* Mg2SSe in R-3m: DFT (r2SCAN) (remark: doubtful: two programs disagree under PBEsol) lattice thermal conductivity across the c axis at 300 K 5.512 W/(m K)
* 2H-TaTe2 in P63/mmc: vdW-DF2 (remark: without LO-TO splitting) highest zone-center phonon frequency 184 cm⁻¹
* TiSi in P21/m: DFT (PBEsol) density of states within about 0.4 eV of the Fermi level 0.458 states/eV per atom
* rocksalt ScS in Fm-3m, uniaxial strain ∥ [110]: +3.6%, transverse dimensions constant: PET-OMat-S (machine-learned potential) energy relative to the unstrained cell 10.12 meV/atom, uniaxial stress, positive in tension 4.946 GPa
* InZn2AgO4 in I-42m: hybrid DFT (HSE06) calculated smallest direct gap 1.203 eV
* Sc3Sb2Se in Immm: r2SCAN+SOC formation energy -1.37 eV per atom
* Rb2Na2MgZn3As4 in Fmm2, at 3 GPa: r2SCAN+D3(BJ) volume 22.3 Å³ per atom
* CdMg2O3 in P-3m1: optB88-vdW volume 11.0 Å³ per atom
* Rh3InBa2O8 in R3m: SevenNet-l3i5 (machine-learned potential) volume 15.7 Å³ per atom
* AuSrSb in P-6m2, -1.6% uniaxial deformation along [11-20]: DFT (r2SCAN) lattice constant c 13.34 Å, density 7.984 g/cm³, mean distance to the nearest neighbour 2.954 Å, shortest distance from Au to its first shell of neighbours 2.703 Å, longest distance from Au to its first shell of neighbours 2.714 Å, mean transverse strain 0.512 %
* BiAg3Se4 in P-43m: AM05 (remark: without LO-TO splitting) highest zone-center phonon frequency 175 cm⁻¹
* Ni7Au in Fm-3m: PBEsol+SOC density of states within about 0.2 eV of the Fermi level 1.713 states/eV per atom, largest spin moment on one atom 0.673 μB, largest orbital moment on one atom, in size 0.061 μB
* Fe2Pb2OS2F2 in I4/mmm, at the lattice parameters of Ba2Fe2OS2F2: DFT (r2SCAN) lowest optical phonon at the zone centre (negative if imaginary) -39.41 cm⁻¹
* Zn2Cd3Se4Te in Cm, at 4 GPa: Stillinger-Weber (force field) (remark: without LO-TO splitting) highest zone-center phonon frequency 326 cm⁻¹
* Al3GaN3As in P3m1, -2.4% biaxial strain parallel to (0001): HSE12s (remark: without LO-TO splitting) highest zone-center phonon frequency 770 cm⁻¹
* ScBiO3 in Cc, -1.5% biaxial strain in the (100) plane: DFT (PBEsol) longest distance from Bi to its first shell of neighbours 2.447 Å, strain normal to the (100) plane 0.973 %